{"compound": "cubic ordered InAs0.75P0.25", "space_group": "P-43m, no. 215", "method": "DFT-LDA", "remark": "doubtful: it includes the strain energy of another functional's geometry", "InP–InAs mixing energy (F-43m endmembers as reference) [meV per atom]": 4.516}